First-principles data

compound	space group	system	theory	remark	result
glassy SiO_x at x = 1.75 (Si40O70 structural model)	-	reaction Si-O + H2O → Si-OH + H-O of one molecule with one Si-O bond, one bond chosen as representative, 1.63 Å long, coordination 4 O at the attacked Si and 2 Si at the leaving O, angle at that O 139°	PBE0-D3(BJ) on r²SCAN+rVV10 geometries	barely checked against measurements; the glass is a bond-switching model; probably about 0.2 eV too low, to judge by coupled cluster on molecules; the highest of 2 saddles; a higher saddle may lie on the way	ΔE‡ (relative to the separated gas molecule and glass) 1.55 eV; barrier to reaction from the molecule's energetically most favourable state beside the bond 2.07 eV
clean α-Al2O3(0001) slab	-	surface O atom (bonded to 5 Al; 2.2 Å below the adsorbate-free surface's top heavy atom; one of 2 alike) beside reacted AlEt3 (split into C2H5Al (on O) and 2 × C2H5 (on Al)), coverage 0.73 × 10¹⁴ cm⁻²	HSE06 ΔSCF on r²SCAN+rVV10 geometries	its lab check passed, but had no case like this; other products may be lower	O 1s binding energy (referenced to the vacuum level of the adsorbate-free surface, calibrated to one measured line) 535.63 eV; O 1s BE shift from the substrate signal 0.39 eV
wurtzite-structure GaN with 8.33% of its cation sites occupied by Sc	-	(0001) film, εxx = εyy = +3%, single SQS cell (Ga44Sc4N48)	PBEsol	not checked against measurements	electromechanical coupling coefficient k_t² 6.6 %
WAlB	Cmcm	-	PBEsol	not checked against measurements	Sharvin conductance per unit area through the (111) plane 0.394 ×10¹⁵ S/m²; ballistic conductance per area, mean over all planes 0.342 ×10¹⁵ S/m²
YAG (Y3Al5O12)	Ia-3d	interstitial W	r²SCAN	the spin is unsure; a lower state may be missing	local magnetic moment on the W atom in charge state +4, within its PAW sphere 1.53 Bohr magnetons; local magnetic moment on the W atom in charge state +1, within its PAW sphere 0.65 Bohr magnetons
freestanding (101)-oriented HfO2 thin film 8 cation layers thick, cut from the ferroelectric orthorhombic Pca2_1 phase	-	polarization along c, fluorine substituted for oxygen 2:1 on both surfaces, 1 O replaced per surface per 36 Å² cell	LDA on r²SCAN+rVV10 geometries	not checked against measurements; includes the effect of the field from its faces' net charge; it may have no barrier to the lower form; only metastable	excess energy normalised to surface area, averaged over both sides, taking the crystal and free HF and H2O at 0 K as zero 0.751 J m⁻²; E_form referenced to monoclinic P21/c bulk and free molecular HF and H2O at 0 K 262.0 meV per cation; E(products) − E(reactants) per O replaced by 2 F when the clean slab reacts with HF and liberates H2O -3.304 eV
amorphous InGaZnO4 surface with an OH density of 6.9 nm⁻²	-	reaction O-H* + O-Hf(NEtMe)3* → (O)2Hf(NEtMe)2* + HNEtMe (later ligand exchange; following O-H* + Hf(NEtMe)4 → O-Hf(NEtMe)3* + HNEtMe; the grafted Hf is bonded to two O of the surface), 1.16 nm² slab cell	rev-vdW-DF2//r²SCAN+rVV10	r2SCAN+rVV10 missed its lab check on barriers; a higher saddle may lie on the way; may be largely strain; one patch of a glass that a learned potential made; other bonds change too	ΔE‡_overall, largest rise from any state to a subsequent one, desorption step included 2.20 eV
SiO2(101) surface (α-cristobalite) bearing 4.9 OH/nm² as single silanols	-	reaction O-Si(nPr)(OMe)2* + H → O-Si(nPr)(OMe)* + MeOH (ligand's removal by a hydrogen atom; following O-H* + Si(nPr)(OMe)3 → O-Si(nPr)(OMe)2* + MeOH; the grafted Si is bonded to one O of the surface), 1.63 nm² slab cell	transition-state theory on HSE06-D3(BJ)//r²SCAN+rVV10	not checked against measurements	lg(r/s⁻¹) per free surface site, gas → TS, 1 Torr, 100 °C -14.1; lg(r/s⁻¹) per free surface site, gas → TS, 1 Torr, 200 °C -10.0; lg(r/s⁻¹) per free surface site, gas → TS, 1 Torr, 300 °C -7.4; lg(r/s⁻¹) per free surface site, gas → TS, 1 Torr, 400 °C -5.6
Ru(0001)-p(2×2)-O (θ = 1/4, hcp sites)	-	intact adsorbed SiH3Cl, coverage 0.99 × 10¹⁴ cm⁻²	r²SCAN on r²SCAN+rVV10 geometries	at best metastable, as a reacted form is lower	Φ_(surface+adsorbate) 4.52 eV
Ba-substituted Pbca HfO2 (antipolar orthorhombic), Ba/(all cations) = 3.12%, compensating O vacancy site fraction = 1.56%	-	epitaxial constraint: polar phase (001), biaxial strain +1%, orientation of lowest energy for this phase, 1 SQS, Hf31BaO63	HSE06 on r²SCAN+rVV10 geometries	not checked against measurements	computed band-gap energy (counting any defect levels) 5.79 eV
amorphous In-Ga-Zn oxide (In:Ga:Zn = 3:1:2)	-	Ga atom (bonded to 4 O at 1.82 to 1.90 Å), defect-free, quenched sample 3	LAK on r²SCAN geometries	such values missed their lab check; a learned potential made the glass	nuclear quadrupole coupling constant C_Q of ⁷¹Ga -9.2 MHz
ZrO2	P42/nmc	Au on Zr's site	DD-RSH-CAM	this charge state isn't settled	Au–O nearest-neighbour bond length for charge +3 1.91 Å; Au off-site displacement, q = +3 0.30 Å; Au–O nearest-neighbour bond length for charge -1 1.96 Å; Au off-site displacement, q = -1 0.47 Å; Au–O nearest-neighbour bond length for charge -2 2.15 Å; Au off-site displacement, q = -2 0.23 Å